Q: What does r²SCAN+rVV10 give for Ti$_{2}$CrCN$_{2}$ (space group Fmm2, #42) (pressurized to 4 GPa)?
A: The magnetic moment is 0.00 μB per atom.

Q: What does PBEsol give for Mn$_{3}$Ge (space group P6$_{3}$/mmc, #194) (uniaxially strained by +1.6% along [1$\bar{1}$00])?
A: The mean transverse strain is -0.515 %.

Task: estimate the vdW-DF result for Ba$_{3}$Ga$_{4}$Si$_{2}$ (space group C2/m, #12).
Answer: density of states within about 0.2 eV of the Fermi level 0.445 states/eV per atom

Task: estimate the LDA result for SrCu$_{3}$Sn$_{4}$O$_{12}$ (space group Im$\bar{3}$, #204).
Answer: magnetic moment 0.15 μB per atom

Task: estimate the PBEsol result for Ga$_{2}$Al$_{2}$PAs$_{3}$ (space group P3m1, #156) (uniaxially strained by +1% along [0001]).
Answer: volume 22.3 Å³ per atom

Q: What does MACE-MPA-0 (machine-learned potential) give for orthorhombic Hf₂SSeTe₂ (space group Pmm2, orthorhombic)?
A: The formation energy is -1.00 eV per atom.

Task: estimate the PBEsol result for LaFeAl2O6 (space group P4/mmm) (remark: not the ground state).
Answer: volume 10.1 Å³ per atom

Q: What does r2SCAN give for Cd2Sn5S7 (space group R3m) (on the lattice of Cd2Zn5S7)?
A: The density of states within about 0.4 eV of the Fermi level is 0.307 states/eV per atom.

Task: estimate the HSE06+D3 result for GaBN$_{2}$ (space group P$\bar{6}$m2, #187).
Answer: calculated smallest direct gap 3.076 eV

Q: What does r2SCAN give for Si2PN3 (space group P21) (on the lattice of Ge2PN3)?
A: The onset of strong absorption (10 per μm) is 2.710 eV, the reflectance at 589 nm is 25.43 %, the refractive index at 589 nm is 3.035, the extinction coefficient at 589 nm is 0.001, the refractive index at 193 nm is 2.124 and the extinction coefficient at 193 nm is 1.480.

Q: What does Stillinger-Weber (force field) give for Cd6S2Se3Te (space group Pm)?
A: The volume is 27.7 Å³ per atom.

Q: What does MACE-MPA-0 (machine-learned potential) give for Cu2HfSSe2 (space group C2/m) (+1.2% uniaxial strain along [010])?
A: The energy relative to the unstrained cell is 0.756 meV/atom and the uniaxial stress, positive in tension is 0.975 GPa.